We ran r²SCAN+rVV10 on the reaction Si-O + HCl → Si-Cl + H-O of one molecule with one Si-O bond in organosilicate glass (SiCOH) with CH2 as a quarter of its bridges (modelled as Si32C16O48H32) (at one 1.63 Å bond picked as typical, with the attacked Si bonded to 3 O and 1 C, and the leaving O to 2 Si at an angle of 140° to the bond) (remark: this method missed its lab check on reaction energies; the glass is a bond-switching model; the attacked bond doesn't fully break) and found that its free energy of reaction (each gas at 1 bar, 25 °C) is 1.59 eV, its free energy of reaction (each gas at 1 bar, 400 °C) is 2.16 eV and its free energy of reaction (each gas at 1 bar, 900 °C) is 2.89 eV.